Crystal & Symmetry & Case & Functional & m_loc (solute) [μ_B] & Defect-induced change in total magnetic moment [μ_B] \\
\hline
hcp Co & P63/mmc & S on Co's site & RPBE & 0.1 & -1.7 \\